First-principles data

Crystal, System, Theory, Remark, Result
gaseous Co(NH2)(iPr-amd), "name: amido(N,N'-diisopropylacetamidinato)cobalt", ωB97M-V//ωB97X-D3(BJ), "not checked against measurements; not a one-electron transition, so may not be a spectrum's first strong band", vertical ionization energy 7.33 eV
gaseous Co(SiH3)(CO)3, name: tricarbonyl(silyl)cobalt, ωB97M-V//ωB97X-D3(BJ), "not checked against measurements; unsure, as CCSD(T) disagrees; the double hybrid and the other functionals disagree", vertical ionization energy 7.92 eV; adiabatic ionization energy (the cation is rearranged) 7.13 eV
gaseous CrCp(OH), name: (cyclopentadienyl)(hydroxo)chromium, ωB97M-V//ωB97X-D3(BJ), not checked against measurements, vertical ionization energy 7.05 eV; adiabatic ionization energy 6.55 eV; adiabatic electron affinity 0.53 eV; anion vertical detachment energy 1.18 eV
gaseous Sc(NH2)(OiPr)2, name: amidodiisopropoxoscandium, PBE0-D3(BJ)//ωB97X-D3(BJ), not checked against measurements, vertical ionization energy 8.58 eV; adiabatic ionization energy 8.02 eV; adiabatic electron affinity 0.30 eV; anion vertical detachment energy 0.50 eV
gaseous MoCl5(thf), name: pentachloro(tetrahydrofuran)molybdenum, r²SCAN-D4//ωB97X-D3(BJ), not checked against measurements, vertical ionization energy 8.13 eV; adiabatic ionization energy 8.10 eV; vertical electron affinity 3.13 eV; adiabatic electron affinity 3.49 eV; anion vertical detachment energy 3.54 eV
gaseous Pt(CO)3(SMe2), name: tricarbonyl(dimethyl sulfide)platinum, B2GP-PLYP-D3(BJ)//ωB97X-D3(BJ), not checked against measurements, vertical ionization energy 8.12 eV; adiabatic ionization energy 7.55 eV; adiabatic electron affinity (the anion is in loosely held pieces) 0.97 eV; anion vertical detachment energy (the anion is in loosely held pieces) 1.57 eV
gaseous MnCp(CO)(NH3), name: ammine(carbonyl)(cyclopentadienyl)manganese, ωB97M-V//ωB97X-D3(BJ), not checked against measurements; a ground state's spin is unsure, vertical ionization energy 5.91 eV; adiabatic ionization energy 5.26 eV
gaseous LaH(tBu)2, name: bis(tert-butyl)hydridolanthanum, ωB97M-V//ωB97X-D3(BJ), not checked against measurements, vertical ionization energy 7.02 eV; adiabatic ionization energy 6.14 eV; vertical electron affinity 0.19 eV; adiabatic electron affinity (the anion is rearranged) 0.44 eV; anion vertical detachment energy (the anion is rearranged) 0.54 eV
gaseous PtF5, name: platinum pentafluoride, CCSD(T)//ωB97X-D3(BJ), not checked against measurements; a large triples correction, vertical ionization energy 13.25 eV
gaseous P(iPr)3, name: triisopropylphosphine, B2GP-PLYP-D3(BJ)//ωB97X-D3(BJ), -, vertical ionization energy 7.82 eV
gaseous LaCl2(NiPr2), name: dichloro(diisopropylamido)lanthanum, ωB97M-V//ωB97X-D3(BJ), not checked against measurements, vertical ionization energy 7.88 eV; adiabatic ionization energy 7.28 eV; vertical electron affinity 0.36 eV; adiabatic electron affinity 0.79 eV; anion vertical detachment energy 0.99 eV
gaseous NbF4(OiPr), name: tetrafluoro(isopropoxo)niobium, PBE0-D3(BJ)//ωB97X-D3(BJ), not checked against measurements, vertical ionization energy 11.56 eV; vertical electron affinity 0.56 eV; adiabatic electron affinity 1.41 eV; anion vertical detachment energy 2.12 eV